First-principles data

1. CoI6Np (C2/m): r²SCAN+U+rVV10 absolute local spin moment on Co including SOC 2.61 Bohr magnetons, absolute local spin moment on Np including SOC 2.99 Bohr magnetons
2. Sr2NpO5 (C2/c): r²SCAN+U absolute local spin moment on Np including SOC 0.90 Bohr magnetons
3. AlCrMnW (F-43m): r2SCAN absolute local spin moment on W including SOC 0.54 Bohr magnetons, absolute local spin moment on Cr including SOC 1.49 Bohr magnetons, absolute local spin moment on Mn including SOC 1.21 Bohr magnetons, net spin moment with SOC 2.02 μB per formula unit
4. Ga2PtTi (Cmcm): r2SCAN absolute local spin moment on Ti including SOC 0.46 Bohr magnetons, net spin moment with SOC 0.52 μB per formula unit